Computed values

| formula | symmetry | theory | remark | relative total energy (P21/c phase taken as zero) [meV/atom] |
|---|---|---|---|---|
| gold monosulfide (AuS) | P6_3/mmc, #194 | TPSS | doubtful: it includes the strain energy of another functional's geometry | 308.2 |
| chlorine (Cl) | Cmce, #64 | rev-vdW-DF2 | - | -9.16 |